First-principles data

V(BF$_4$)$_2$ (C2/m) was studied in r2SCAN+U+rVV10, where its volume equals 11.5 Å³ per atom. Bi6SeO12 (R-3) was studied in HSE, where its electronic permittivity equals 5.45, its refractive index equals 2.33, its birefringence equals 0.177, its reflectance below the gap equals 0.160 and its electronic polarisability equals 41.0 Å³ per formula unit.